Calculated properties

trigonal BaSi₂ (P3̄m1, no. 164) / r²SCAN+SOC / density of states within about 0.2 eV of the Fermi level 0.278 states/eV per atom / mean Fermi velocity 5.675 10⁵ m/s
V6CoSe2 (P-62m) / r2SCAN / density of states within about 0.2 eV of the Fermi level 0.989 states/eV per atom
PdPtNi₂GeSi (P4mm, no. 99), -0.8% uniaxial strain along [110] / r²SCAN+rVV10 / density of states within about 0.2 eV of the Fermi level 0.164 states/eV per atom / energy relative to the unstrained cell 0.637 meV/atom / uniaxial stress, positive in tension -1.998 GPa
Ba₂N₂H (C2/c, no. 15), +2% biaxial strain in the (001) plane / r2SCAN / density of states within about 0.2 eV of the Fermi level 0.372 states/eV per atom / energy relative to the unstrained cell 2.111 meV/atom / mean in-plane stress, positive in tension 0.824 GPa